DFT results

1. tetragonal Co₂LaB₂ (I4/mmm): DFT (r2SCAN) total DOS at the Fermi energy 0.402 states/eV per atom
2. rorisite (CaFCl) (P4/nmm), at 5 GPa: HSE06@PBE computed direct band gap 7.177 eV